Simulation summary

- cubic lead(II) titanate: RPBE (remark: doubtful) average electron effective mass 0.71 m_0
- 6H-ZnS [P63mc]: GLLB-SC average electron effective mass 0.20 m_0; vs lab value: ZnS (phase not stated): electron mass = 0.28 m_e (at Γ)